First-principles data

SiIF5 (P1, triclinic) was studied in r²SCAN+D4, where its total magnetic moment per atom equals 0.00 μB/atom.